DFT results

monoclinic Ga3InO6 (Cm, No. 8) by LDA (remark: doubtful) => hole effective mass (harmonic mean over directions) 1.443 m_e